Simulation summary

[CCSD(T) with measured sublimation enthalpies] reaction Pt(CH3)3Cp(g) + 2 CH3CH2OH(g) → Pt(s) + CpH(g) + 2 CH3CHO(g) + 3 CH4(g): reaction enthalpy at 298 K = -1.84 eV
[CCSD(T) with measured sublimation enthalpies] the reaction Ru(dmpd)2(g) + 13 O3(g) → Ru(s) + 14 CO2(g) + 11 H2O(g), dmpd: 2,4-dimethylpentadienyl: reaction enthalpy at 298 K = -106.02 eV